Calculated properties

Compound; Symmetry; System; Theory; Remark; Surface energy γ [J/m^2]
trigonal BeZn₃S₃Se (112̄0); P3m1, trigonal; t_film = 9.4 Å; GGA-PBEsol; -; 0.37
PdZnAl; F-43m; (110) surface, 10.4 Å film; GGA-PBEsol; -; 1.20
CsCl-type MgAu (110); -; t_film = 6.9 Å; GGA-PBE; doubtful: it includes the strain energy of another functional's geometry; 0.78
Ta2NbC3; I4/mmm; (001) surface, 13.3 Å film; GGA-PBEsol; -; 1.65
NiAs-type CrTe; P63/mmc; (11-20) surface, 8.1 Å film; GGA-PBEsol; -; 0.66
La4BiSb; I4mm; (100) surface, 7.0 Å film; SevenNet-0 (machine-learned potential); -; 0.50
B2 ruthenium monoaluminide (110); Pm3̄m, cubic; t_film = 8.5 Å; GGA-PBEsol; doubtful: it includes the strain energy of another functional's geometry; 2.50
tetragonal LaCu₂Ge₂ (100); I4/mmm, tetragonal; t_film = 6.3 Å; GGA-PBE; doubtful: it includes the strain energy of another functional's geometry; 1.40